First-principles data

compound	system	theory	remark	interatomic distance across the newly formed N–Al bond in the relaxed product [Å]
amorphous Al2O3 with 7.2 F per nm²	reaction F* + Hf(NEtMe)4 → NEtMe* + HfF(NEtMe)3 (Hf(NEtMe)4 = tetrakis(ethylmethylamido)hafnium), 2.22 nm² cell	r2SCAN+rVV10	one patch of a glass that a learned potential made; the slab has a lower form	1.78